First-principles data

a bilayer of WSSe (Se-W-S from the bottom) on WSSe (S-W-Se from the bottom) midway between AbA BcB and AbA CaC stacking, sites lettered from the bottom, anions in capitals, in an applied vertical field D/ε0, positive upward, atoms held fixed by DFT-LDA (remark: not checked against measurements) → total energy relative to the AbA BcB configuration in an applied out-of-plane field of -2 V/nm 16.53 meV per unit cell, total energy relative to the AbA BcB configuration in an applied out-of-plane field of -1 V/nm 16.31 meV per unit cell, total energy relative to the AbA BcB configuration in an applied out-of-plane field of -0.4 V/nm 16.18 meV per unit cell, total energy relative to the AbA BcB configuration in an applied out-of-plane field of 0 V/nm 16.08 meV per unit cell, total energy relative to the AbA BcB configuration in an applied out-of-plane field of 0.4 V/nm 15.98 meV per unit cell, total energy relative to the AbA BcB configuration in an applied out-of-plane field of 1 V/nm 15.84 meV per unit cell